With r2SCAN+U, we obtain for CsCr2OsO6 (P6322) (remark: the magnetic order is undecided) a max. atomic moment of 2.43 μ_B, a μ_0M_s of 0.00 T and a ferromagnetic stabilization energy relative to the lowest competing magnetic order of -46 meV per magnetic atom. Calculations on FePdTeO6 (P312) with r2SCAN+U yield a max. atomic moment of 3.55 μ_B, a μ_0M_s of 0.00 T and a ferromagnetic stabilization energy relative to the lowest competing magnetic order of -2 meV per magnetic atom. With r2SCAN, we obtain for Ba2La2NiAs4 (Pmmn) (remark: the magnetic order is undecided) a max. atomic moment of 0.28 μ_B, a μ_0M_s of 0.02 T and a Fermi-level spin polarization magnitude of 29 %. With r2SCAN, we obtain for LaCo2 (I41/amd) a max. atomic moment of 1.61 μ_B, a μ_0M_s of 0.47 T, a Fermi-level spin polarization magnitude of 35 % and a ferromagnetic stabilization energy relative to the lowest competing magnetic order of 39 meV per magnetic atom. Calculations on CeMnFeB6 (Pmmm) with r2SCAN yield a max. atomic moment of 1.83 μ_B, a μ_0M_s of 0.01 T, a Fermi-level spin polarization magnitude of 28 % and a ferromagnetic stabilization energy relative to the lowest competing magnetic order of -86 meV per magnetic atom. Calculations on CeMoO3 (Pnma) with r2SCAN+U (remark: the magnetic order is undecided) yield a max. atomic moment of 1.67 μ_B, a μ_0M_s of 0.18 T and a ferromagnetic stabilization energy relative to the lowest competing magnetic order of -37 meV per magnetic atom. With r2SCAN, we obtain for GdY3RuI5 (Aem2) (remark: the magnetic order is undecided) a max. atomic moment of 7.07 μ_B, a μ_0M_s of 0.00 T and a ferromagnetic stabilization energy relative to the lowest competing magnetic order of 0.0 meV per magnetic atom. With r2SCAN, we obtain for BaSrYCu4O8 (Amm2) a max. atomic moment of 0.47 μ_B, a μ_0M_s of 0.00 T, a Fermi-level spin polarization magnitude of 0.00 % and a ferromagnetic stabilization energy relative to the lowest competing magnetic order of -37 meV per magnetic atom. In the lab, Ca2Fe2O5 (Pnma) shows an ordered moment of 4.5 μB (for Fe, 4.2 K). With r2SCAN+U, we obtain for Ca2Fe2O5 (P-3m1) a max. atomic moment of 3.70 μ_B, a μ_0M_s of 0.00 T and a ferromagnetic stabilization energy relative to the lowest competing magnetic order of -118.1 meV per magnetic atom. With r2SCAN, we obtain for BaSm2MnHPO2F2 (R3m) (remark: 4f moments left out) a max. atomic moment of 3.29 μ_B, a μ_0M_s of 0.00 T and a ferromagnetic stabilization energy relative to the lowest competing magnetic order of -221 meV per magnetic atom. Calculations on CeScCdH7 (Pm) with r2SCAN+rVV10 (remark: the magnetic order is undecided) yield a max. atomic moment of 1.00 μ_B, a μ_0M_s of 0.15 T and a Fermi-level spin polarization magnitude of 55 %. With r2SCAN+rVV10, we obtain for LiO3 (Imm2) a max. atomic moment of 0.27 μ_B and a μ_0M_s of 0.00 T. With r2SCAN, we obtain for HfMn3N (Pm-3m) a max. atomic moment of 2.88 μ_B, a μ_0M_s of 1.43 T, a Fermi-level spin polarization magnitude of 38 % and a ferromagnetic stabilization energy relative to the lowest competing magnetic order of 124 meV per magnetic atom. With PBEsol, we obtain for Sc2VN3 (Immm) a max. atomic moment of 0.71 μ_B, a μ_0M_s of 0.00 T, a Fermi-level spin polarization magnitude of 0.00 % and a ferromagnetic stabilization energy relative to the lowest competing magnetic order of -21 meV per magnetic atom. With r2SCAN, we obtain for Cr3Mn3In2 (P4/mmm) a max. atomic moment of 3.87 μ_B, a μ_0M_s of 0.03 T and a Fermi-level spin polarization magnitude of 42 %. Calculations on IrCu2Ag (P4/mmm) with r2SCAN (remark: the magnetic order is undecided) yield a max. atomic moment of 0.49 μ_B, a μ_0M_s of 0.13 T, a Fermi-level spin polarization magnitude of 28 % and a ferromagnetic stabilization energy relative to the lowest competing magnetic order of 2 meV per magnetic atom. When Ni2FeGa (orthorhombic martensite) is measured, the saturation moment per atom is 0.792 μB (5 K). With r2SCAN, we obtain for Ni2FeGa (Fm-3m) a max. atomic moment of 3.09 μ_B, a μ_0M_s of 0.94 T, a Fermi-level spin polarization magnitude of 61 % and a ferromagnetic stabilization energy relative to the lowest competing magnetic order of 49 meV per magnetic atom. With r2SCAN+U, we obtain for Cs2BaFe12O20 (Fm-3) a max. atomic moment of 3.67 μ_B, a μ_0M_s of 0.00 T and a ferromagnetic stabilization energy relative to the lowest competing magnetic order of -288.9 meV per magnetic atom. Calculations on Mn5Pd2Au (P4/mmm) with r2SCAN yield a max. atomic moment of 4.07 μ_B, a μ_0M_s of 0.00 T, a Fermi-level spin polarization magnitude of 0.00 % and a ferromagnetic stabilization energy relative to the lowest competing magnetic order of -175 meV per magnetic atom. Calculations on Ca2PdZrO6 (P4/mmm) with r2SCAN yield a max. atomic moment of 0.26 μ_B, a μ_0M_s of 0.10 T, a Fermi-level spin polarization magnitude of 67 % and a ferromagnetic stabilization energy relative to the lowest competing magnetic order of 7 meV per magnetic atom. Calculations on Ca2Cu3O5 (Cmmm) with r2SCAN+U yield a max. atomic moment of 0.59 μ_B and a μ_0M_s of 0.00 T. With r2SCAN+U, we obtain for TiGeMoO6 (Cmmm) a max. atomic moment of 1.07 μ_B, a μ_0M_s of 0.00 T and a ferromagnetic stabilization energy relative to the lowest competing magnetic order of -82 meV per magnetic atom. With r2SCAN+U, we obtain for AlMo2(BO3)3 (C2/c) a max. atomic moment of 1.75 μ_B, a μ_0M_s of 0.00 T and a ferromagnetic stabilization energy relative to the lowest competing magnetic order of -10 meV per magnetic atom. With r2SCAN, we obtain for Co2Ni6Cu2H5 (P-3m1) (remark: the magnetic order is undecided) a max. atomic moment of 2.03 μ_B, a μ_0M_s of 0.00 T, a Fermi-level spin polarization magnitude of 0.00 % and a ferromagnetic stabilization energy relative to the lowest competing magnetic order of -2.6 meV per magnetic atom.